{"compound": "γ-Y2Si2O7", "space_group": "P21/c", "method": "PBE", "remark": "doubtful: it includes the strain energy of another functional's geometry", "formation energy [eV/atom]": -3.25}
{"compound": "Cu4SO", "space_group": "P-43m, #215", "method": "MACE-MPA-0 (machine-learned potential)", "formation energy [eV/atom]": -0.27}
{"compound": "Ru2PtAg", "space_group": "P3m1, #156", "method": "MACE-MPA-0 (machine-learned potential)", "formation energy [eV/atom]": 0.09}
{"compound": "Cs3RbIrCuC4", "space_group": "P3m1, #156", "method": "PBEsol", "formation energy [eV/atom]": 0.22}
{"compound": "Mo4S3TeSe4", "space_group": "Pm", "method": "rev-vdW-DF2", "formation energy [eV/atom]": -0.75}
{"compound": "HfTa2C3", "space_group": "Immm, #71", "method": "PBE", "formation energy [eV/atom]": -0.80}
{"compound": "SiC", "space_group": "P63/mmc", "method": "LDA", "formation energy [eV/atom]": 0.52, "experimental value": "SiC (cubic, beta, F-43m): formation enthalpy = -65.3 kJ/mol (298.15 K)"}
{"compound": "BaSr3F8", "space_group": "C2/m", "method": "PBE", "remark": "doubtful: it includes the strain energy of another functional's geometry", "formation energy [eV/atom]": -3.90}
{"compound": "Co3Pt2Cu3Al8", "space_group": "Pmm2, #25", "method": "PBEsol", "formation energy [eV/atom]": -0.55}
{"compound": "ordered Sc0.5Al0.5N", "space_group": "P3m1, #156", "method": "PET-OMat-S (machine-learned potential)", "formation energy [eV/atom]": -1.49}
{"compound": "LiInF4", "space_group": "Pbcn, #60", "method": "PBEsol+D3", "remark": "doubtful: it includes the strain energy of another functional's geometry", "formation energy [eV/atom]": -2.75}
{"compound": "TaWMoP3", "space_group": "Amm2, #38", "method": "r2SCAN", "remark": "doubtful: it includes the strain energy of another functional's geometry", "formation energy [eV/atom]": -0.71}
{"compound": "MoCrC2", "space_group": "P-3m1, #164", "method": "PBEsol", "formation energy [eV/atom]": -0.02}
{"compound": "Hf5GeN8", "space_group": "R-3m, #166", "method": "PET-OMat-S+D3(BJ) (machine-learned potential)", "formation energy [eV/atom]": -1.43}
{"compound": "CuCrBr4", "space_group": "P2/m, #10", "method": "rVV10", "formation energy [eV/atom]": -0.81}
{"compound": "Pb3Zr2TiO9", "space_group": "Pm, #6", "method": "LDA", "remark": "doubtful: it includes the strain energy of another functional's geometry", "formation energy [eV/atom]": -2.73}
{"compound": "ordered W0.5Mo0.5Te2", "space_group": "C2/m, #12", "method": "rev-vdW-DF2", "formation energy [eV/atom]": -0.16}
{"compound": "IrNi3Ge2Si2", "space_group": "Pm, #6", "method": "MACE-MPA-0 (machine-learned potential)", "formation energy [eV/atom]": -0.43}
{"compound": "CsNa2", "space_group": "P6_3/mmc, #194", "method": "MACE-MPA-0 (machine-learned potential)", "formation energy [eV/atom]": 0.00}
{"compound": "CoNiSi2", "space_group": "P4/mmm", "method": "PBE", "remark": "doubtful: it includes the strain energy of another functional's geometry", "formation energy [eV/atom]": -0.35}
{"compound": "MgCdZnO3", "space_group": "P-3m1, #164", "method": "LDA", "remark": "doubtful: it includes the strain energy of another functional's geometry", "formation energy [eV/atom]": -1.89}
{"compound": "ordered CdSe0.75S0.25", "space_group": "P-43m, #215", "method": "MACE-MPA-0 (machine-learned potential)", "formation energy [eV/atom]": -0.64}
{"compound": "FeSbAs", "space_group": "Pmn2_1, #31", "method": "PBEsol", "remark": "doubtful: it includes the strain energy of another functional's geometry", "formation energy [eV/atom]": -0.08}
{"compound": "lithium selenate (Li2SeO4)", "space_group": "P2_1/c, #14", "method": "PBE", "remark": "doubtful: it includes the strain energy of another functional's geometry", "formation energy [eV/atom]": -1.15, "experimental value": "Li2SeO4 (R-3): formation enthalpy = -1127.7 kJ/mol (single crystal, 298.15 K, solution calorimetry)"}
{"compound": "ordered Hf0.5TiZr1.5N2", "space_group": "Cm, #8", "method": "PW91", "formation energy [eV/atom]": -1.54}
{"compound": "ordered ScTa0.5Nb0.5O4", "space_group": "Cm, #8", "method": "r2SCAN", "remark": "doubtful: it includes the strain energy of another functional's geometry", "formation energy [eV/atom]": -3.25}
{"compound": "Ga2AlAs3", "space_group": "Imm2", "method": "PET-OMat-S (machine-learned potential)", "formation energy [eV/atom]": -0.38}
{"compound": "ordered SrCaSn0.25Ge0.75", "space_group": "Pm, #6", "method": "PET-OMat-S (machine-learned potential)", "formation energy [eV/atom]": -0.62}
{"compound": "Ir2RhAl3", "space_group": "P-3m1, #164", "method": "PBE", "formation energy [eV/atom]": -0.99}
{"compound": "ordered Cd0.5Zn0.5Se0.5Te0.5", "space_group": "R3m, #160", "method": "WC", "remark": "doubtful: it includes the strain energy of another functional's geometry", "formation energy [eV/atom]": -0.49}
{"compound": "baddeleyite-type TaNO", "method": "PBE", "remark": "doubtful: it includes the strain energy of another functional's geometry", "formation energy [eV/atom]": -1.90}
{"compound": "chalcopyrite copper gallium diselenide", "space_group": "I-42d, #122", "method": "MACE-MPA-0 (machine-learned potential)", "formation energy [eV/atom]": -0.50, "experimental value": "formation enthalpy = -316.6 kJ/mol"}